Computed values

compound, system, theory, remark, "adsorption energy of the intact molecule, negative when bound [eV]"
amorphous SiO2 with 4.1 OH per nm², "RuO4 adsorbed on a full inhibitor layer of octylphosphonic acid (bound by OctPO3H2 + OH* → PC8H18O3* + H2O; 4.1 per nm²), less one molecule per cell,, 1.45 nm² cell", r2SCAN+rVV10, not checked against measurements; one patch of a glass that a learned potential made; the reference layer relaxed to a lower form; the slab has a lower form, -0.61